compound  space group  system  method  remark  result
MoCrO6  P4/mmm, tetragonal  lattice parameters set to WMoO6 values  revTPSS  -  magnetization M 0.0 Bohr magnetons per atom
Ag3ClI2  Imm2, orthorhombic  -  SCAN+rVV10  -  volume 31 Å³ per atom
Ga5Fe4Si3  C2, monoclinic  -  PBEsol  doubtful: the average over energy may be far from the value at the Fermi level itself, and can even change the other way  D(E) averaged from about 0.4 eV below to about 0.4 eV above EF 0.588 states/eV per atom
MgBeMn2Te4  R3m  -  HSE12s  not the ground state  volume 31 Å³ per atom
bismuth selenide iodide (BiSeI)  P21/m, monoclinic  -1% biaxial strain parallel to (100)  rev-vdW-DF2  doubtful  hole effective mass (harmonic mean over directions) 0.873 m_e
Ta2Co  I4/mcm  -3% uniaxial strain along [110]  PBEsol+DMFT  -  maximum dynamically screened moment of a d shell in the paramagnetic state 0.061 Bohr magnetons; maximum equal-time d-shell moment 1.433 Bohr magnetons; mass enhancement m*/m 1.075
TaTl2SCl5  I4mm, tetragonal  -  rMS-RPBEl  -  hole effective mass (harmonic mean over directions) 1.788 m_e
Hf4C2AsSe  P-6m2, hexagonal  -  LDA  doubtful: it includes the strain energy of another functional's geometry  formation enthalpy -1.2 eV/atom
Ir7CoRu4  C2, monoclinic  [010] axis strained uniaxially by -3.6%  LDA  -  D(E) averaged from about 0.4 eV below to about 0.4 eV above EF 0.988 states/eV per atom
GaAg3Te4  I-42m, tetragonal  -  vdW-DF-cx  -  D(E) averaged from about 0.2 eV below to about 0.2 eV above EF 0.664 states/eV per atom
Cd2Zn2SeTe3  Fmm2  C2 order  r²SCAN  -  volume 30 Å³ per atom
AlNi7  Fm-3m, cubic  -  MEAM (force field)  -  volume 11 Å³ per atom
NiCo2Fe  P2/m, monoclinic  -  PBEsol  -  avg. NN distance at the Co site (12 neighbors) 2.464 angstrom
bismuth oxytelluride (Bi2O2Te)  I4/mmm, tetragonal  [110] axis strained uniaxially by -0.5%  HSE06  -  calculated energy band gap 0.3 eV
Sc2CrMnCSi2  Cm  Cm order with 33% unlike pairs  AM05  -  magnetization M 0.1 Bohr magnetons per atom
Ta3B4  Immm  -  PBEsol  -  D(E) averaged from about 0.2 eV below to about 0.2 eV above EF 0.261 states/eV per atom